DFT results

r²SCAN run on CrTi2Zr2N5 in R3m, neutral Zr-on-Cr antisite defect (ZrCr), cell size N_atoms = 40 (remark: doubtful) finished: total spin magnetic moment of the cell = 7.482 μ_B
r2SCAN+rVV10 run on In2ZnS4, Cd-for-In substitution (CdIn) (4-fold site) in a sheet, 1-in-8 replacement (remark: doubtful: the moment doesn't fit the electron count, so bands are partly filled on this k-mesh) finished: total spin magnetic moment of the cell = 0.556 μ_B, largest on-site spin moment = 0.092 μ_B
PBEsol run on RbFrSb3 in Fmmm, Sn-for-Sb substitution (SnSb) (site 1 of 2), 1-in-18 replacement (remark: doubtful: it relaxed to a cell whose proportions differ from the given one's by over 8%) finished: total spin magnetic moment of the cell = 0.515 μ_B, largest on-site spin moment = 0.061 μ_B
HSE06 run on Mg2Cd2S3Te in R3m, Bi substituting for Te, 1 in 4 (remark: doubtful) finished: total spin magnetic moment of the cell = 0.000 μ_B, largest on-site spin moment = 0.000 μ_B
PBEsol run on NbLaBa2O6 in C2/m, Ni-for-Nb substitution (NiNb), 1-in-4 replacement finished: total spin magnetic moment of the cell = 1 μ_B, largest on-site spin moment = 0.225 μ_B
SCAN+rVV10 run on Zn4B6O13 in I-43m, Ga-for-Zn substitution (GaZn), 1-in-8 replacement finished: total spin magnetic moment of the cell = 1 μ_B, largest on-site spin moment = 0.334 μ_B
rVV10 run on HfS3 in P21/m, Au-for-S substitution (AuS) (site 1 of 3), 1-in-24 replacement (remark: doubtful) finished: total spin magnetic moment of the cell = 0.333 μ_B, largest on-site spin moment = 0.120 μ_B
r²SCAN run on FrMnF3 in Pm-3m, Fe substituting for Mn, 1 in 6 finished: total spin magnetic moment of the cell = 1 μ_B, largest on-site spin moment = 4.455 μ_B
r²SCAN run on Ga4BNP4 in Cm, neutral vacant P site (VP) (site 1 of 4), cell size N_atoms = 30 finished: total spin magnetic moment of the cell = 1 μ_B, largest on-site spin moment = 0.174 μ_B
r²SCAN run on monoclinic WNiO4, Pd-for-Ni substitution (PdNi), dopant: Pd, 12.5% (remark: not the ground state) finished: total spin magnetic moment of the cell = 12 μ_B, largest on-site spin moment = 1.676 μ_B
r²SCAN run on MoNiF6 in R-3, neutral interstitial H atom (H_i), cell size N_atoms = 32 finished: total spin magnetic moment of the cell = 1 μ_B
r²SCAN run on Mn2CdBr6, Se-for-Br substitution (SeBr) in a sheet, 1-in-24 replacement finished: total spin magnetic moment of the cell = 39 μ_B, largest on-site spin moment = 4.614 μ_B
PBEsol run on PdK2S2 in Immm, Sb-for-Pd substitution (SbPd), 1-in-7 replacement finished: total spin magnetic moment of the cell = 1 μ_B, largest on-site spin moment = 0.210 μ_B
r2SCAN+rVV10 run on Ba3W2O9 in R-3c, Mg substituting for W, 1 in 4 finished: total spin magnetic moment of the cell = 4 μ_B, largest on-site spin moment = 0.825 μ_B
rVV10 run on beta-InSe in P63/mmc, Mo-for-In substitution (MoIn), 1-in-16 replacement (remark: doubtful: the moment doesn't fit the electron count, so bands are partly filled on this k-mesh) finished: total spin magnetic moment of the cell = 2.778 μ_B, largest on-site spin moment = 1.715 μ_B
r²SCAN run on Zn7MgO8 in R3m, Ni-for-Zn substitution (NiZn) (site 4 of 7), 1-in-21 replacement finished: total spin magnetic moment of the cell = 2 μ_B, largest on-site spin moment = 1.638 μ_B